DFT results

DFT-r2SCAN run on asymmetric Σ9 (552)/(1̄1̄2) grain boundary in FCC Al with tilt axis [11̄0] finished: shortest Al-Al contact = 2.57 angstrom
DFT-r2SCAN run on Σ43 (335)[1-10] symmetric tilt grain boundary in CsCl-type NiAl (remark: a lower structure may exist; may depend on the cell's size) finished: shortest Al-Al contact = 2.63 angstrom, minimum Al-Ni distance = 2.26 angstrom, shortest Ni-Ni contact = 2.36 angstrom
DFT-r2SCAN run on Σ19 (331)[1-10] symmetric tilt grain boundary in CsCl-type RuAl finished: shortest Al-Al contact = 2.48 angstrom, minimum Al-Ru distance = 2.33 angstrom, shortest Ru-Ru contact = 2.31 angstrom
DFT-r2SCAN run on the Σ9 (111)/(-1-15)[1-10] asymmetric tilt grain boundary in CsCl-type IrAl finished: shortest Al-Al contact = 2.66 angstrom, minimum Al-Ir distance = 2.37 angstrom, shortest Ir-Ir contact = 2.73 angstrom
rev-vdW-DF2 run on L12 Al₃Sc finished: shortest Al-Al interatomic distance = 2.895 angstrom, minimum Al-Sc distance = 2.895 angstrom
rev-vdW-DF2 run on MoAl₁₂ (No. 204) finished: shortest Al-Al interatomic distance = 2.786 angstrom, minimum Al-Mo distance = 2.731 angstrom
rev-vdW-DF2 run on B20 PtAl (P213) finished: shortest Al-Al interatomic distance = 3.032 angstrom, minimum Al-Pt distance = 2.616 angstrom, shortest Pt-Pt interatomic distance = 3.031 angstrom
DFT-r2SCAN run on Σ21 (541)[-111] symmetric tilt grain boundary in CsCl-type RhAl finished: shortest Al-Al contact = 2.69 angstrom, minimum Al-Rh distance = 2.39 angstrom, shortest Rh-Rh contact = 2.78 angstrom